Computed values

With PBEsol, we obtain for tetragonal Hf5Fe4Zn (110) in P4/mmm (4.4 Å thick) a mean distance to the closest neighbouring atom of 2.482 Å, a separation of the film's two opposite outermost atomic planes of 2.241 Å and a minimum nearest-neighbour distance of 2.419 Å. Calculations on orthorhombic MnFe7 (100) in Cmmm (5.6 Å thick) with MEAM (force field) yield a surface energy per unit area of 2.37 J/m^2. Calculations on Ca2Cu3Al in P63/mmc with r2SCAN+D4 yield a N(E) within ~0.4 eV of EF of 0.450 states/eV per atom. Calculations on Sr2AgAuO4 in C2/m with r2SCAN yield a theoretical maximum bandgap in the neighbourhood of the Fermi energy of 1.705 eV and a theoretical E_LUMO − E_HOMO of 1.705 eV. With HSE06, we obtain for the (001) surface of NbW2Mo8 in C2/m (11.9 Å film) a WF of 3.97 eV. Calculations on a (010) slab of orthorhombic MgTe2 (magnesium ditelluride) in Pnnm (14.1 Å thick) with PBEsol yield a CBM depth below vacuum of 4.11 eV. With WC, we obtain for tetragonal In2Ga2AlSb5 (100) in I-4m2 (8.9 Å thick) an ionisation energy of 4.50 eV. Calculations on monoclinic RaBi2O6 in C2/m with PBEsol (remark: doubtful) yield a directional harmonic mean hole mass ⟨1/mh*⟩⁻¹ of 1.885 m₀. Calculations on tetragonal LaRuIrGa2 in I-4m2 with r2SCAN yield a N(E) within ~0.2 eV of EF of 0.386 states/eV per atom. Calculations on a sheet of Hf3S4Te2 in C2/m (1 layer) with rev-vdW-DF2 yield a CBM depth below vacuum of 5.07 eV. Calculations on the neutral Se vacancy in tetragonal AgCd2AlSe4 in I-42m (calculated in a cell of 32 atoms) with HSE06 yield a theoretical maximum bandgap in the neighbourhood of the Fermi energy of 2.029 eV and a theoretical E_LUMO − E_HOMO of 2.029 eV. With LDA, we obtain for Al substituting for Si (site 1 of 3) in rhombohedral Co2MoSi3 in R3m (substituted fraction x = 1/12) a theoretical E_LUMO − E_HOMO of 0.000 eV. With PBEsol, we obtain for tetragonal LaZnSi (100) in I-4m2 (6.3 Å thick) a surface energy per unit area of 1.37 J/m^2. With GAM, we obtain for neutral Al on the La site in tetragonal La2Pd4Al3Si in P-4m2 (calculated in a cell of 30 atoms) a N(E) within ~0.4 eV of EF of 0.633 states/eV per atom. Calculations on tetragonal VSiTe in P4/nmm with r2SCAN+D3(BJ) yield a unit cell dimension a of 3.430 Å, a c-axis lattice parameter of 9.563 Å, a D_calc of 6.098 g/cc, a mean distance to the closest neighbouring atom of 2.568 Å and a mean layer spacing of 9.563 Å. With r2SCAN+rVV10, we obtain for Pd substituting for Ni in D019 Ni3In (substituted fraction x = 1/18) (remark: doubtful: it includes the strain energy of another functional's geometry) a substitution energy E_sub of -0.32 eV. With PBEsol+DMFT, we obtain for hexagonal Ru3Ga in P6_3/mmc a largest paramagnetic-state d-shell local moment at long times of 0.299 μ_B, a highest instantaneous on-site magnetic moment of the d electrons of 1.586 μ_B and an effective mass enhancement of 1.377. Calculations on monoclinic Fe2Pt2PdNi in Cm with PBEsol (remark: without LO-TO splitting) yield a highest optical phonon frequency at Γ of 247 cm-1. With SOGGA, we obtain for rhombohedral NaAl11N12 in R3 (dopants far apart) (remark: doubtful: it includes the strain energy of another functional's geometry) a pair interaction energy E_int (negative values indicate attraction) of -0.666 eV. With PBEsol, we obtain for Cd substituting for vanadium in TiAl3-type VPt3 (substituted fraction x = 1/8) (remark: doubtful: the cells may be in different spin or electronic states, so their differences needn't come from the stated change) a total spin magnetic moment of the cell of 0.068 μ_B and a maximum local spin moment of 0.711 μ_B. Calculations on the (0001) surface of MgNi3 in P63/mmc (8.2 Å film) with r2SCAN yield a magnetic moment per atom of 0.41 μB/atom. Calculations on the (110) surface of KInSe in Cmcm (11.8 Å film) with PBEsol yield a surface energy per unit area of 0.50 J/m^2. Calculations on monoclinic Pt3Cu4 in C2/m with PBEsol yield a N(E) within ~0.2 eV of EF of 0.581 states/eV per atom. With HSE06, we obtain for Bi substituting for Sn in a sheet of TiNiSnS3 (substituted fraction x = 1/6) a N(E) within ~0.4 eV of EF of 0.124 states/eV per atom.